[r2SCAN on r2SCAN+rVV10 geometries] hydroxyl-covered (0001) face of alpha-Al2O3 bearing 15.3 bridged OH groups per square nanometre, adsorbed product of the step O-H* + SiMe2(NMe2)2 → O-SiMe2(NMe2)* + HNMe2, at a coverage of 0.73/nm² (remark: the product may have lower forms): adsorbate-induced vacuum level shift relative to the adsorbate-free surface = 0.03 eV
[r2SCAN on r2SCAN+rVV10 geometries] dried amorphous SiO2, with strained, exposed Si and 1.4 free OH per nm², reacted SiH2(NEt2)2 (split into C4H12NSi (on O) and C4H10N (on Si)), coverage 0.69 per nm² (remark: one small patch, and a learned potential made the glass; the surface is metastable, as it has a lower form; other products may be lower): adsorbate-induced vacuum level shift relative to the adsorbate-free surface = -0.80 eV
[r2SCAN on r2SCAN+rVV10 geometries] OH-terminated m-HfO2(-111) (terminal OH: 2.3 nm⁻², bridging OH: 2.3 nm⁻²), adsorbed product of the step O-Hf(MeCp)2(OMe)* + H2O → O-Hf(MeCp)2(OH)* + MeOH (earlier: Hf(MeCp)2Me(OMe) binds at O-H and loses Me as CH4), at a coverage of 0.76/nm² (remark: the product may have lower forms): adsorbate-induced vacuum level shift relative to the adsorbate-free surface = -0.82 eV
[r2SCAN on r2SCAN+rVV10 geometries] bare amorphous InGaZnO4, reacted SiHCl3 (split into Cl2HSi (on O and Zn) and Cl (on Ga)), coverage 0.86 per nm² (remark: one small patch, and a learned potential made the glass; other products may be lower): adsorbate-induced vacuum level shift relative to the adsorbate-free surface = -0.17 eV
[r2SCAN on r2SCAN+rVV10 geometries] (3NH2 + NH3)/AlN(0001) with one adsorbate on each top-layer Al, reacted HF (split into F (on Al) and H (on N)), at a coverage of 1.00/nm² (remark: the slab has an unscreened polarization field; other products may be lower): adsorbate-induced vacuum level shift relative to the adsorbate-free surface = 0.23 eV
[r2SCAN on r2SCAN+rVV10 geometries] (2×1)-reconstructed Si(100) surface with one Si–OH and one Si–H per dimer, all Si–OH on the same side of the row, intact adsorbed Hf(OMe)4, at a coverage of 0.85/nm²: adsorbate-induced vacuum level shift relative to the adsorbate-free surface = -0.40 eV
[r2SCAN on r2SCAN+rVV10 geometries] NH2/NH-terminated β-Si3N4(0001) with 6.0 NH2 nm⁻² and 6.0 NH nm⁻², adsorbed product of the step N-H* + N-SiH3* → (N)2SiH2* + H2 (earlier: SiH3(NiPr2) binds at N-H and loses NiPr2 as HNiPr2), at a coverage of 0.67/nm² (remark: the product may have lower forms): adsorbate-induced vacuum level shift relative to the adsorbate-free surface = 0.25 eV
[r2SCAN on r2SCAN+rVV10 geometries] clean β-Ga2O3(010) surface, reacted EtSH (split into C2H5S (on Ga) and H (on O)), at a coverage of 0.73/nm² (remark: the surface is metastable, as it has a lower form; other products may be lower): adsorbate-induced vacuum level shift relative to the adsorbate-free surface = -0.64 eV
[r2SCAN on r2SCAN+rVV10 geometries] bare (100) face of MgO, reacted F2 (split into 2 × F (on Mg)), at a coverage of 0.71/nm² (remark: other products may be lower): adsorbate-induced vacuum level shift relative to the adsorbate-free surface = 0.55 eV
[r2SCAN on r2SCAN+rVV10 geometries] H-terminated 4H-SiC(0001) (one H per surface Si), reacted XeF2 (split into Xe (with no bond to the surface), HF (with H from the slab, with no bond to the surface) and F (on Si)), at a coverage of 1.02/nm² (remark: other products may be lower): adsorbate-induced vacuum level shift relative to the adsorbate-free surface = 0.67 eV
[r2SCAN on r2SCAN+rVV10 geometries] unpassivated germanium (100) in the p(2×2) tilted-dimer structure, intact adsorbed acetylacetone (enol), at a coverage of 0.78/nm²: adsorbate-induced vacuum level shift relative to the adsorbate-free surface = -0.22 eV